| Crystal | System | Method | Charge on the V atom from Hirshfeld population analysis (HPA) [e] | Charge on each OCH3 ligand (Hirshfeld) [e] | V Hirshfeld spin population | Spin population per OMe ligand (Hirshfeld) |
|---|---|---|---|---|---|---|
| gaseous V(OMe)4 | name: tetramethoxovanadium | ωB97X-D3(BJ) | 0.56 | -0.14 | 0.93 | 0.02 |